* V_Ge near the fully strained Si₀.₅Ge₀.₅/Si(001) heterointerface, 4.9 angstroms inside the Si₀.₅Ge₀.₅ from interface 1, at a site with 2 Ge and 2 Si bonds: TASK (remark: one site in one model; the same calculation in HSE06 missed its lab check) U_eff (q = -1) 0.04 eV
* AuTi₃H₃ [Pm3̄n], r2SCAN lattice parameters and atomic positions: LAK ρ₀λ product (constant mean free path approximation) 17.7 ×10⁻¹⁶ Ω m²
* amorphous SiO₂ with 4.1 OH groups per square nanometer, reaction O-H* + SiMe3Cl → O-SiMe2Cl* + CH4 (first ligand exchange), A = 1.45 nm² per surface cell: HSE06-D3(BJ)//r²SCAN+rVV10 (remark: not checked against measurements; one patch of a glass that a learned potential made) precursor-state adsorption energy before reaction (negative = bound) -0.99 eV, E(separated products) − E(separated reactants) -1.77 eV, product-complex energy relative to the separated reactants (products adsorbed, not yet desorbed) -1.98 eV, energy needed to release the adsorbed product into the gas phase 0.21 eV
* the aqueous cleavage of the Si-H bond of Si(AsH2)(SiH3)(OH)-H (a cluster model of silicon with arsenic) by water, 3 further explicit waters, in pure water, associative path: LC-ωPBE-D3(BJ)/SMD//B3LYP-D4 (remark: this method missed its lab check) maximum Gibbs energy rise from the reactants or any minimum to a later transition state at 25 °C 99.0 kJ mol⁻¹, common logarithm of the transition-state theory (TST) rate per bond per second in pure water at 25 °C -4.6
* aqueous conversion of [LaF4(H2O)3]⁻ (capped octahedral, singlet) to [LaF4(H2O)]⁻ (trigonal bipyramidal, singlet), H₂O(l) used to balance the equation: ωB97M-V/SMD//B3LYP-D4 with 12 explicit outer waters and a learned potential's vibrations (remark: not checked against measurements; unsure by about 10 kJ/mol) change in standard Gibbs free energy at 25 °C 36.0 kJ mol⁻¹
* Ru₂Si [Pnma], Ru vacancy, Ru site, Wyckoff 4c, nearest neighbor Si, d_NN = 2.44 Å: LAK + defect scattering theory (remark: not checked against measurements) isotropic average of the dilute-limit defect resistivity per at.% 48.5 μΩ cm per at.%
* amorphous In-Ga-Zn oxide (In:Ga:Zn = 1:3:2), O atom (bonded to 2 In and 2 Ga at 1.84 to 2.61 Å), defect-free, quenched sample 1: r²SCAN (remark: such values missed their lab check; a learned potential made the glass) ¹⁷O quadrupolar coupling constant C_Q 5.48 MHz, EFG tensor asymmetry 0.34
* monoclinic ZrO₂, space group P21/c, with Ga on 6.25% and Ta on 6.25% of cation sites, fully relaxed, single Zr₂₈Ga₂Ta₂O₆₄ SQS: LDA (remark: not checked against measurements) direction-averaged optical permittivity 5.32
* the gas-phase reaction MoOF4 → MoOF3 + F: PBE0-D3(BJ) molar enthalpy of reaction at 298 K 419.2 kJ mol⁻¹, molar reaction entropy at 298 K, 1 bar 174 J/(mol K)
* gaseous SiF2(NH2)2, name: diaminodifluorosilane: B2GP-PLYP-D3(BJ)//ωB97X-D3(BJ) (remark: not checked against measurements) vertical ionization energy 10.71 eV, adiabatic ionisation potential (AIP) 9.68 eV
* bixbyite In₂O₃ exposing an adsorbate-free (111) plane, surface O atom (bonded to H and 3 In; 0.1 Å above the adsorbate-free surface's top heavy atom) beside reacted acetylacetone (enol) (split into C5H7O2 (on In) and H (on O)), at a coverage of 0.56/nm²: r²SCAN+rVV10 (remark: other products may be lower) O–H bond length 0.96 Å, shortest O–In bond length 2.23 Å, largest bonded O–In distance 2.31 Å
* anion dissociation (GaHBr₂⁻ → GaHBr + Br⁻, gas phase): ωB97M-V//ωB97X-D3(BJ) (remark: not checked against measurements) dissociation energy D_0 1.82 eV
* CoSi [P213], Ti on Si's site: r²SCAN + defect scattering theory (remark: not checked against measurements; only the initial slope, as a whole at.% may add far less) residual resistivity per atomic percent in the dilute limit 57.9 μΩ cm per at.%
* Al₃YN₄ [Cm], Si dopant on a N site, ordered alloy, 2a site coordinated by 4 Al at an average distance of 2.02 Å, under the growth conditions most favorable for this defect, Δμ_Si = -0.2 eV and Δμ_N = -2.3 eV relative to the elemental phases: r²SCAN with HSE06 band edges (remark: a lower state may be missing; the host itself is unstable; the chemical potentials are unsure; not checked against measurements) E_f(q = +2, E_F = E_VBM) -1.36 eV, E_f(q = 0, E_F = E_VBM) 2.14 eV, E_f(q = -1, E_F = E_VBM) 4.26 eV
* decomposition of surface-bound CH₃CHC(O)CHCHCHCH to surface-bound CH₂CHC(O)CHCHCHCH and hydrogen adatom on Ni(111): optB88-vdW//rev-vdW-DF2 (remark: the same calculation in rev-vdW-DF2 missed its lab check; close to its periodic image, so may depend on the cell's size) barrier height from the adsorbed reactant to the transition state 0.64 eV
* the gas-phase reaction V(NtBu)F3 → V(NtBu)F2 + F: a collision-limit estimate on CCSD(T)//PBE0-D3(BJ) (remark: not checked against measurements) upper limit of log10 k∞ (k∞ in s⁻¹) at 200 °C -36.3, upper limit of log10 k∞ (k∞ in s⁻¹) at 300 °C -26.8, upper limit of log10 k∞ (k∞ in s⁻¹) at 400 °C -20.1
* gas-phase reaction Al(N(CH3)2)2Cl → Al(N(CH3)2)Cl + N(CH3)2: PBE0-D3(BJ) (remark: not checked against measurements) molar enthalpy of reaction at 298 K 357.7 kJ mol⁻¹, molar reaction entropy at 298 K, 1 bar 193 J/(mol K)
* gas-phase dissociative ionization e⁻ + SiHMeCl2 → SiHMeCl⁺ + Cl + 2 e⁻: B2GP-PLYP-D3(BJ)//ωB97X-D3(BJ) (remark: not checked against measurements) minimum energy thermochemically required for the reaction at 0 K 11.96 eV
* amorphous InGaZnO₄ cooled from the melt at 270 K/ps, O atom (bonded to 2 In and 1 Ga; 3.83 Å from the defect) at an O vacancy (charge 0; the missing O was bonded to 2 In and 2 Zn; nearest metals In at 1.4 Å, Zn at 2.0 Å, Zn at 2.0 Å, Zn at 3.3 Å and Ga at 3.3 Å): HSE06 on r²SCAN geometries (remark: such values missed their lab check; a learned potential made the glass; the structure isn't a minimum in HSE06; includes a lasting rearrangement of the glass) ¹⁷O quadrupolar coupling constant C_Q 5.56 MHz
* O at the [11̄0]-tilt Σ3 (112) coherent twin boundary in body-centered cubic Mo, 1.37 solutes per nm² of boundary: PBEsol (remark: the same calculation in r2SCAN missed its lab check) strongest-binding-site segregation energy, relative to the most stable site in bulk Mo (negative if bound) -1.52 eV
* t-phase Hf₀.₅Zr₀.₅O₂ (P42/nmc) with 6.25% Al (cation-site basis) and 1.56% compensating O vacancies (O-site basis), on a (111) polar-phase template at +1% epitaxial strain, in its own energetically favored orientation, one Hf₁₅Zr₁₅Al₂O₆₃ quasirandom configuration: PBEsol (remark: not checked against measurements; the tetragonal cell is distorted, and is tetragonal only on average) direction-averaged optical permittivity 5.21
* B3-type AlN with Y at 16.7% cation-site occupancy, fully relaxed, single Al₄₀Y₈N₄₈ SQS: PBEsol (remark: not checked against measurements) total energy relative to the wurtzite structure 76.6 meV per formula unit
* RuCp2 adsorbed on hydroxylated α-Al2O3(0001), with 15.3 bridging OH per nm², molecularly adsorbed at 0.73 per nm²: RPA+rSE@PBEsol//r²SCAN+rVV10 (remark: not checked against measurements) ΔE_ads (negative means binding) -0.75 eV
* AlOs [Pm3̄m], Al antisite on the Os site: RPBE + dilute-defect thermodynamics (remark: not checked against measurements; uses lower magnetic states in which it wasn't relaxed) apparent defect formation energy at 300 °C, stoichiometric composition 1.03 eV, effective formation energy at 300 °C with 0.2 at.% excess Al 0.00 eV, effective formation energy at 300 °C with 0.2 at.% excess Os 2.05 eV
* neutral Ar atom interacting with a neutral Zn atom in vacuum, head-on impact, CM-frame energies, lowest electronic state obtained: scalar-relativistic ωB97M-V (remark: not checked against measurements) internuclear separation at closest approach for E = 1 eV 2.317 Å, internuclear separation at closest approach for E = 3 eV 1.922 Å, internuclear separation at closest approach for E = 10 eV 1.546 Å, internuclear separation at closest approach for E = 30 eV 1.253 Å, internuclear separation at closest approach for E = 100 eV 0.949 Å, internuclear separation at closest approach for E = 300 eV 0.711 Å
* decomposition of surface-bound CH₂CH₂OH to surface-bound CH₂CHOH and hydrogen adatom on W(110): rev-vdW-DF2 (remark: not checked against measurements) reaction energy relative to isolated adsorbed species, without coadsorbate interactions -0.60 eV
* clean InP(110) surface, reaction SiH4(g) → SiH3* + H* (dissociative adsorption; SiH3 goes to the P atom and H to the In atom) at two top atoms that surface each other across a trough (bare In and bare P), in-plane supercell area of 1.47 nm²: r²SCAN+rVV10 (remark: this method missed its lab check on barriers) energy barrier relative to the adsorbed reactants 0.40 eV, transition-state energy relative to the separated reactants 0.04 eV, reverse activation barrier E_a,r 0.39 eV, largest energy rise from any state to any later state along the reaction coordinate 0.40 eV
* Si–C bond cleavage by aqueous F⁻ in the low-k organosilicate cluster model Si(OSiH₃)(OH)₂-CH₃, plus 3 explicit H2O, etchant conc. 1 M, proceeding associatively: LC-ωPBE-D3(BJ)/SMD//B3LYP-D4 (remark: this method missed its lab check) relative Gibbs energy of the pre-reactive complex (25 °C, separated reactants as zero) 24.7 kJ mol⁻¹, activation free energy from the separated reactants to the first transition state (Si–F bond formation) at 25 °C 66.5 kJ mol⁻¹, ΔG_IM relative to the sum of the isolated reactants (adduct intermediate, T = 25 °C) 52.8 kJ mol⁻¹, relative free energy of TS2 at 25 °C (Si-C cleavage and H transfer, separated reactants taken as zero) 179.7 kJ mol⁻¹, free energy of the product complex with respect to the isolated reactants at 25 °C -53.8 kJ mol⁻¹
* subsurface interstitial O in stepped Ru(101̄5), most stable subsurface site at depths of 2.15 to 4.3 Å, 1.0 O per nm²: rev-vdW-DF2 lowest of the three vibrational frequencies of O (host atoms fixed) 600 cm^-1, frequency ν of the second stiffest of the three localized O modes with the host held fixed 600 cm^-1, largest of the three oxygen vibration frequencies in the rigid-lattice approximation 748 cm^-1
* SiI₂* → SiI* + I* step on ruthenium/silicon-terminated CsCl-type RuSi(110): r²SCAN+rVV10//rev-vdW-DF2 (remark: not checked against measurements) reaction energy relative to isolated adsorbed species, without coadsorbate interactions -0.58 eV
* N-for-O substitution in the TiN(001)/a-Ta₂O₅/TiN(001) stack (excess O: 5.2 nm⁻²), 2-fold Ta-coordinated site in a-Ta₂O₅, 9.9 Å from the electrode's outermost plane at interface 1, 8.6×10¹³ cm⁻²: r²SCAN (remark: one site in one model; not checked against measurements) formation energy with the electron reservoir at the electrode Fermi level and N₂ and O₂ molecules as the atomic reservoirs 3.94 eV
* decomposition of surface-bound CH₃CHOH to surface-bound CH₂CHOH and hydrogen adatom on Rh(111): optB88-vdW//rev-vdW-DF2 (remark: not checked against measurements) reaction energy relative to isolated adsorbed species, without coadsorbate interactions -0.10 eV